First-principles data

We ran r2SCAN on T-Al$_{18}$Mg$_{3}$Mn$_{2}$ and found that its log moment slope with log volume is 2.79 and its hydrostatic bulk modulus is 79.9 GPa.
We ran r2SCAN on Ga$_{5}$Pd$_{3}$Sc$_{2}$ (Cmc2$_{1}$) and found that its mean Bader charge (Sc) is 1.58 e, its mean Bader charge (Pd) is -1.17 e and its mean Bader charge (Ga) is 0.07 e.
We ran r2SCAN on B$_{12}$H$_{12}$Np (P1) and found that its volume is 9.3 Å³ per atom.
When Fe$_{2}$TaZr (P4/mmm) is calculated with r2SCAN+SOC, the magnetic anisotropy constant is 1.36 MJ/m³ and the magnetic anisotropy energy is 0.26 meV per magnetic atom.
When Cu$_{2}$Ge$_{2}$ScY (P-3m1) is calculated with r2SCAN, the quadrupole coupling size (Ge) is 12.1 MHz and the highest NQR line (Ge) is 2.02 MHz.
When Fe6AlGe (P4/mmm) is calculated with r2SCAN, the log moment slope with log volume is 0.78 and the hydrostatic bulk modulus is 158 GPa.
We ran r2SCAN on Ce$_{3}$O$_{3}$S$_{2}$ (Pnma) and found that its volume is 18.5 Å³ per atom.
We ran r2SCAN+rVV10 on As$_{2}$CeRa (R-3m) and found that its distance to the next valence band is 0.00 eV.
We ran r2SCAN on GaNi$_{2}$Zr (P6$_{3}$/mmc) and found that its reflectance (450 nm) is 51 %, its reflectance (550 nm) is 46 %, its reflectance (633 nm) is 40 % and its reflectance (650 nm) is 41 %.
When IrMnZn$_{2}$ (Fm-3m) is calculated with r2SCAN, the interband ε2 (3 eV) is 14 and the interband ε2 (5 eV) is 6.4.
We ran r2SCAN+rVV10 on BiSb2Te4 (R-3m) and found that its volume is 32.8 Å³ per atom.
When RhZn$_{3}$ (I4/mmm) is calculated with r2SCAN, the unscreened plasma energy of free electrons is 5.72 eV, the least unscreened plasma energy over polarisations is 5.62 eV, the lowest plasmon is 15.21 eV, the sunlight absorbed by an opaque piece is 42 %, the daylight through a 10 nm film is 36 % and the width of hyperbolic range is 0.00 eV.